Computed values

| crystal | case | theory | remark | highest-frequency Γ mode without LO–TO splitting [cm-1] |
|---|---|---|---|---|
| WTeSe | nanosheet, lattice fixed to that of WTeS | PBEsol | without LO-TO splitting | 290 |